Simulation summary

InPd2Ca (space group Fm-3m) by r²SCAN => stiffness matrix element C11 113 GPa, stiffness matrix element C12 81.8 GPa, stiffness matrix element C44 33.5 GPa
Ca2NiSn3 (space group Fmmm) by r²SCAN => mean Bader atomic volume of calcium 15.6 Å³, mean Bader atomic volume of nickel 22.3 Å³, mean Bader atomic volume of tin 34.8 Å³
CrSr3N3 (space group Cmcm) by HSE06 => calculated Eg (direct) 1.52 eV
Ni3YP2 (space group C2/m) by r²SCAN => Bader partial charge averaged over Y sites 1.73 e, Bader partial charge averaged over Ni sites -0.03 e, Bader partial charge averaged over P sites -0.82 e